Calculated properties

| Crystal | System | Functional | Distance from Se to Si (the 3 nearest Si) [Å] | Stretching force constant between Se and Si (the 3 nearest Si) [eV/Å²] |
|---|---|---|---|---|
| β-N4Si3 | Se substituting for N, +1 charged defect at the 2c N site on the threefold rotation axis | DFT-r2SCAN | 2.18 | 13.1 |